Simulation summary

Crystal, Case, Theory, Remark, Minimum Re-Re interatomic distance in the cluster [Å], Nearest-neighbor distance to a surface H atom [Å], net Hirshfeld spin moment of the cluster [μ_B], "Adhesion energy of the cluster to the support, without cluster relaxation energy (positive = attractive) [eV]"
"Re cluster with 2 atoms on H-covered Si(111), at one H per top Si atom", "putative ground state, reactive adsorption included", r2SCAN+rVV10, "it reacts with the surface, and a lower structure may well be missing", 2.24, 1.67, 1.2, 6.60